DyCr₄Al₈ (space group I4/mmm) by r²SCAN+rVV10 (remark: 4f levels left out) → theoretical band gap 0.00 eV